Computed values

MoTaS4 in P-6m2, neutral Ta interstitial, 24-atom cell by PBE+D3(BJ) => largest host-atom relaxation distance 0.186 Å